Calculations on C1 La2 Mg2 Sb2 (I4/mmm, no. 139) with r²SCAN yield a second-order elastic constant C<sub>33</sub> of 100.7 GPa, a second-order elastic constant C<sub>44</sub> of 26.59 GPa, an isotropic Poisson ratio (VRH) of 0.228, a speed of sound (longitudinal, polycrystalline) of 4.471 km s⁻¹, a speed of sound (shear waves, polycrystal) of 2.654 km s⁻¹ and a Debye temperature (elastic) of 298.3 K.

Calculations on C5 Mo3 V1 W1 (Amm2, no. 38) with r²SCAN yield an electronic DOS in a window of about ±0.2 eV centered on the Fermi energy of 0.379 states/eV per atom.

Calculations on F2 Fe2 O4 Sr3 (I4/mmm, no. 139) with GGA-PBEsol yield a second-order elastic constant C<sub>13</sub> of 60.72 GPa, a second-order elastic constant C<sub>33</sub> of 157.0 GPa, a second-order elastic constant C<sub>44</sub> of 21.13 GPa, a largest single-site spin moment (m<sub>max</sub>) of 2.462 μB, an isotropic Poisson ratio (VRH) of 0.304 and a speed of sound (longitudinal, polycrystalline) of 5.270 km s⁻¹.

With SCAN+rVV10, we obtain for Mg2 Pb1 S4 Zn1 (P3m1, no. 156) a CBM effective mass of 0.77 m_e.